Simulation summary

| compound | space group | case | method | density of states N(E) averaged over approximately EF ± 0.4 eV [states/eV per atom] |
|---|---|---|---|---|
| Cu2C3S3 | P-1, #2 | silicon on the carbon site (site 3 of 3), 8.33% Si | DFT (r2SCAN) | 0.218 |